{"compound": "VWC₂", "space_group": "R3̄m", "method": "DFT (r2SCAN)", "average volume per atom [Å³ per atom]": 9.7}
{"compound": "RbFe₂SbO₅", "space_group": "P2/c", "method": "r2SCAN+U", "ρ [g/cm3]": 4.76, "energy above the convex hull of competing phases [meV per atom]": 68}
{"compound": "Ir₃SBr₇", "space_group": "P3m1", "method": "vdW-DF3-opt2", "average volume per atom [Å³ per atom]": 24.3}
{"compound": "Y₂O₂(TeO₃)", "space_group": "P1̄", "method": "DFT (PBE)", "net magnetization [μ_B/atom]": 0.00}
{"compound": "SrCrHO2", "space_group": "P4/mmm", "method": "DFT (r2SCAN)", "bulk modulus B [GPa]": 144}
{"compound": "KAsS₂", "space_group": "Cc", "method": "hybrid DFT (HSE06)", "calculated band gap E_g [eV]": 2.79}
{"compound": "BaZn(CO₃)₂", "space_group": "P2₁/m", "method": "r2SCANh", "net magnetization [μ_B/atom]": 0.00}
{"compound": "Ni₂F₇", "space_group": "I4/mmm", "method": "DFT (r2SCAN)", "ρ [g/cm3]": 3.88, "energy above the convex hull of competing phases [meV per atom]": 97, "cohesive energy (E_coh) [eV atom⁻¹]": 3.36, "density of states at the Fermi level [per eV per atom]": 0.30}
{"compound": "Ti2SnGeO6", "space_group": "R3", "method": "r2SCAN+rVV10", "ρ [g/cm3]": 4.41, "cohesive energy (E_coh) [eV atom⁻¹]": 5.98}
{"compound": "CoPtH₂", "space_group": "R3̄m", "method": "DFT (r2SCAN)", "largest atomic magnetic moment [μB]": 1.50, "magnetization [T]": 0.00, "absolute DOS spin polarization at E_F [%]": 0.0, "lowest energy among non-FM spin configurations, referenced to FM [meV per magnetic atom]": -262}
{"compound": "Li2FeO3", "space_group": "R3", "method": "r2SCAN+U", "calculated band gap E_g [eV]": 1.06}
{"compound": "α-AgF₂", "experiment": "density = 5.942 g/cm³ (293 K)", "method": "r2SCAN+rVV10", "ρ [g/cm3]": 5.94, "energy above the convex hull of competing phases [meV per atom]": -69, "cohesive energy (E_coh) [eV atom⁻¹]": 2.99}
{"compound": "BeMn₃O₄", "space_group": "P4̄3m", "method": "r2SCAN+U", "average volume per atom [Å³ per atom]": 11.2}
{"compound": "Mg₅Mn₂O₇", "space_group": "I4/mmm", "method": "DFT (r2SCAN)", "average volume per atom [Å³ per atom]": 9.8}
{"compound": "TlNO₂", "space_group": "P2₁", "experiment": "TlNO2 (CsCl type, Pm-3m): density = 5.7 g/cm³ (single crystal, displacement in xylene)", "method": "DFT (PBEsol)", "ρ [g/cm3]": 6.12}
{"compound": "La2NBr3", "space_group": "Ibam", "method": "DFT (PBE)", "enthalpy of formation [eV atom⁻¹]": -1.93}
{"compound": "Cs₂AgScBr₆", "space_group": "Fm3̄m", "method": "r2SCAN+rVV10", "net magnetization [μ_B/atom]": 0.00}
{"compound": "Th₃SiAs₂", "space_group": "P4/nmm", "method": "DFT (r2SCAN)", "enthalpy of formation [eV atom⁻¹]": -1.32}
{"compound": "MgSb₂O₄", "space_group": "I4/mmm", "method": "r2SCAN+rVV10", "enthalpy of formation [eV atom⁻¹]": -1.83}
{"compound": "Ba₂CoSbO₆", "space_group": "R3̄m", "method": "DFT (r2SCAN)", "average volume per atom [Å³ per atom]": 13.8}
{"compound": "Li₂Si₂S₅", "space_group": "I4̄", "method": "DFT (r2SCAN)", "net magnetization [μ_B/atom]": 0.00}
{"compound": "LiYSe₂", "space_group": "R3̄m", "method": "r2SCAN+rVV10", "net magnetization [μ_B/atom]": 0.00}
{"compound": "Na₂MgGe₅", "space_group": "P1", "method": "DFT (r2SCAN)", "net magnetization [μ_B/atom]": 0.00}
{"compound": "PbBeF₄", "space_group": "P2₁/m", "method": "r2SCAN+rVV10", "net magnetization [μ_B/atom]": 0.00}